Computed values

compound & symmetry & system & method & trapping energy [eV] & level below conduction band [eV] & distortion energy [eV] & hopping barrier [eV] \\
\hline
orthorhombic Ca$_{2}$BiVO$_{6}$ & Cmc2$_{1}$ & small electron polaron & DFT-r2SCAN & 0.94 & 1.92 & 0.98 & 0.34 \\